formula, space group, method, maximum phonon frequency without LO-TO splitting [cm-1], ZPE [eV/atom], molar vibrational entropy at 298 K (per mole of formula units) [J/(mol K)]
epsilon-Ti2N, P42/mnm, rev-vdW-DF2, 641, 0.067, 52.5